Computed values

We ran B2GP-PLYP-D3(BJ)//ωB97X-D3(BJ) on gaseous WCl5(py)⁻ (triplet, anion of: pentachloro(pyridine)tungsten) (remark: the singlet is spin-contaminated, so the true gap is probably about twice this) and found that its electronic energy of the singlet relative to the triplet is 0.31 eV.